{"formula": "C6ON2S4F", "sg": "Cmc21", "xc": "r2SCAN+rVV10", "magnetic moment per atom [μB/atom]": 0.0}
{"formula": "Fr2CoCl6", "sg": "Fm-3m", "xc": "r2SCAN+U+rVV10", "magnetic moment per atom [μB/atom]": 0.0}
{"formula": "hcp holmium", "sg": "P63/mmc", "xc": "PBE0", "remark": "4f moments left out", "magnetic moment per atom [μB/atom]": 0.7, "experiment": "saturation moment per atom = 10.34 μB (hcp, 0 K)"}
{"formula": "Sr8MgAl2", "sg": "Immm", "xc": "DFT-r2SCAN", "magnetic moment per atom [μB/atom]": 0.0}
{"formula": "CaNi2(O2)(PO4)2", "sg": "Fddd", "xc": "r2SCAN+U", "magnetic moment per atom [μB/atom]": 0.1}
{"formula": "Y5AlGe2", "sg": "I4/mcm", "xc": "DFT-r2SCAN", "magnetic moment per atom [μB/atom]": 0.0}
{"formula": "NH4CoCl3", "sg": "P1", "xc": "r2SCAN+U+rVV10", "magnetic moment per atom [μB/atom]": 0.0}
{"formula": "Mn(CO3)(O2)", "sg": "P1", "xc": "r2SCAN+U+rVV10", "magnetic moment per atom [μB/atom]": 0.4}
{"formula": "La6SnO12", "sg": "P-1", "xc": "DFT-r2SCAN", "magnetic moment per atom [μB/atom]": 0.1}
{"formula": "Y4RhBr5", "sg": "C2/m", "xc": "r2SCAN+rVV10", "magnetic moment per atom [μB/atom]": 0.0}
{"formula": "Rb8I3Br4", "sg": "C2/m", "xc": "r2SCAN+rVV10", "magnetic moment per atom [μB/atom]": 0.0}
{"formula": "LaIr3", "sg": "R-3m", "xc": "PBE0", "magnetic moment per atom [μB/atom]": 0.0}
{"formula": "CeAlH6", "sg": "R-3", "xc": "DFT-r2SCAN", "magnetic moment per atom [μB/atom]": 0.1}
{"formula": "spinel zinc ferrite", "xc": "B3LYP", "remark": "in its own antiferromagnetic order", "magnetic moment per atom [μB/atom]": 0.0}
{"formula": "ScAlIrO6", "sg": "P-31c", "xc": "DFT-r2SCAN", "magnetic moment per atom [μB/atom]": 0.0}
{"formula": "Y5ScAl3", "sg": "P-62m", "xc": "DFT-r2SCAN", "magnetic moment per atom [μB/atom]": 0.3}
{"formula": "Ba3Ca2Sb3", "sg": "P63/mcm", "xc": "r2SCAN+rVV10", "magnetic moment per atom [μB/atom]": 0.0}
{"formula": "Rb2NpS2Cl2", "sg": "I4/mmm", "xc": "r2SCAN+rVV10", "magnetic moment per atom [μB/atom]": 0.0}
{"formula": "Na3NiF6", "sg": "P21/c", "xc": "r2SCAN+U", "magnetic moment per atom [μB/atom]": 0.1}
{"formula": "Ca3Ga2", "sg": "P4/mbm", "xc": "DFT-r2SCAN", "magnetic moment per atom [μB/atom]": 0.0}
{"formula": "Sr4Ca", "sg": "C2/m", "xc": "DFT-r2SCAN", "magnetic moment per atom [μB/atom]": 0.0}
{"formula": "Sr3GaBi", "sg": "C2/m", "xc": "r2SCAN+rVV10", "magnetic moment per atom [μB/atom]": 0.0}
{"formula": "Ba4Pd2Zn3", "sg": "C2/m", "xc": "DFT-r2SCAN", "magnetic moment per atom [μB/atom]": 0.0}
{"formula": "CuThI", "sg": "P-3m1", "xc": "r2SCAN+rVV10", "magnetic moment per atom [μB/atom]": 0.0}